the ligand redistribution WO$_{2}$Cl$_{2}$(g) + Zn(C$_{2}$H$_{5}$)$_{2}$(g) → WO$_{2}$(C$_{2}$H$_{5}$)Cl(g) + Zn(C$_{2}$H$_{5}$)Cl(g) was studied in PBE0-D3(BJ)//ωB97X-D3(BJ) (remark: not checked against measurements), where its heat of reaction ΔH at 298 K equals -54.6 kJ/mol.